[MS2] B2 AlCo (space group Pm-3m, #221), at 3 GPa: cell volume per atom = 11.1 A^3/atom